Computed values

Compound, Symmetry, System, Theory, Remark, Result
Pt4Sn, I4/m, "(110) surface, 8.9 Å film", r²SCAN, -, mean nearest-neighbour (NN) spacing 2.648 angstrom; separation of the film's two opposite outermost atomic planes 7.671 angstrom; minimum distance between any two atoms 2.639 angstrom
AuKSe, No. 63, "(010) facet, film thickness 12.2 Å", HSE12s, doubtful: it includes the strain energy of another functional's geometry, surface formation energy 0.17 J/m^2
AuRh3Zn4, No. 47, "Li substitutional on Zn (Li(Zn)) (next to 4 Au and 4 Rh), 1 in every 16 substituted", WC, doubtful: it includes the strain energy of another functional's geometry, substitution energy E_sub 0.08 eV
AgAl, No. 221, -, r²SCAN, -, a-axis lattice constant 3.201 angstrom; mass per unit volume 6.825 g cm⁻³; mean nearest-neighbour (NN) spacing 2.772 angstrom; avg. distance from Ag to its 8 NNs 2.772 angstrom
Cu5GePd6, No. 65, "(010) facet, film thickness 12.6 Å", r²SCAN, -, "near-Fermi-level density of states (DOS, window half-width ≈ 0.2 eV) 0.299 states/eV per atom"
Nb2NiAl3, P63/mmc, "neutral Al vacancy, 36-atom cell", r²SCAN, -, mean outward displacement of first-shell atoms from the defect site -0.028 angstrom; max. displacement of host atoms 0.138 angstrom
CuF8Fe2Sr, No. 65, -, TM, -, total magnetic moment per atom 0.75 μ_B/atom
InGaSSe, Pmn21, "(100) surface, 5.8 Å film", LDA, doubtful: it includes the strain energy of another functional's geometry, surface formation energy 0.72 J/m^2